We ran PET-OMat-S (machine-learned potential) on ScTiNi2 (P4/mmm) (remark: without LO-TO splitting) and found that its highest phonon wavenumber at q = 0 (without LO–TO splitting) is 260 1/cm.
When Ra3BaO4 (Cmmm) is calculated with GGA-PBEsol, the bulk elastic modulus is 71 GPa.